DFT results

* monoclinic FeCo2NiB4 (#6), point defect Al_B (site 3 of 4), 1/16 substitution: r²SCAN density of states N(E) averaged over approximately E_F ± 0.4 eV 0.342 states/eV per atom
* monoclinic IrPd3Ge2Si2 (#6), point defect As_Ge (site 2 of 2), 25% As-doped: revTPSS density of states N(E) averaged over approximately E_F ± 0.4 eV 0.286 states/eV per atom